Computed values

α-cristobalite SiO2(101) slab terminated by 4.9 single Si–OH groups per nm² of surface, etch step (*NH)SiF2(CH3) + H2O(g) → *NH2 + SiF2(CH3)(OH)(g) (H2O breaking the last Si-N back bond), 1.63 nm² slab model / RPBE//r²SCAN+rVV10 (remark: not checked against measurements) / E_ads = E(surface + reactant) − E(surface) − E(reactant) -0.29 eV / E_rxn (non-interacting products minus non-interacting reactants) -0.47 eV / reaction energy from separated reactants to adsorbed products -0.38 eV / desorption energy E_des of the volatile product -0.09 eV
Ge(100)(2×1) with two H atoms per dimer (one on each Ge), etch step (*Ge)2(*GeH)Ge• + NF3(g) → (*Ge)2(*GeH)GeF + NF2(g) (the dangling bond taking F from NF3), 1.28 nm² slab model / r²SCAN+rVV10 (remark: not checked against measurements) / E_ads = E(surface + reactant) − E(surface) − E(reactant) -0.16 eV / E_rxn (non-interacting products minus non-interacting reactants) -2.28 eV / reaction energy from separated reactants to adsorbed products -2.45 eV / desorption energy E_des of the volatile product 0.16 eV